Calculated properties

r²SCAN run on Sn6SiO8 [P6_3mc, hexagonal] finished: average electronic permittivity ε_el = 5.13
r2SCAN+rVV10 and r2SCAN run on Cd3HgSe4 [P-43m, cubic] finished: average electronic permittivity ε_el = 7.79